Calculated properties

Formula, Case, Theory, Remark, E_form (E_F at midgap) [eV], Defect charge state q (E_F at midgap) [e]
magnesia, "substitutional N on the O site, chemical potentials referenced to the elemental phases", r²SCAN with HSE06 band edges, not checked against measurements, 5.42, -1